NiCdO<sub>2</sub> in Pmmm, No. 47, in the unit cell of MgNiO<sub>2</sub> by HSE06 hybrid DFT => net magnetization 0.0 Bohr magnetons per atom
IrPdNi5 in Imm2 by r2SCAN meta-GGA => net magnetization 0.6 Bohr magnetons per atom
Ni<sub>2</sub>PdFeN in P4/mmm, No. 123 by PBEsol+SOC => net magnetization 0.8 Bohr magnetons per atom
Ni<sub>7</sub>Co<sub>2</sub>Fe<sub>3</sub> in C2, No. 5, (001) biaxial strain, ε = +2% by HSE06 hybrid DFT => net magnetization 1.6 Bohr magnetons per atom
Fe2Pd2Ni5 in C2/m by GGA-PBEsol => net magnetization 1.1 Bohr magnetons per atom
USb in Pm-3m, No. 221 by PBEsol+SOC => net magnetization 1.3 Bohr magnetons per atom
CrCo2Ge in Fm-3m, -4.5% biaxial strain in the (110) plane by MS2 => net magnetization 1.0 Bohr magnetons per atom
full-Heusler Co<sub>2</sub>MnSi, biaxially strained by +2% in the (111) plane, cell otherwise fixed by MS-PBEl => net magnetization 1.2 Bohr magnetons per atom [experimental value: unstrained Co2MnSi (Fm-3m): saturation moment per atom = 1.27 μB (ground state)]